* orthorhombic Rb₃CoO₂ [Pnma, No. 62]: DFT-r2SCAN magnetic moment 0.0 μB per atom
* monoclinic Li₁₂Zn₇CrSi₄O₂₄ [Pm, No. 6]: DFT-r2SCAN magnetic moment 0.0 μB per atom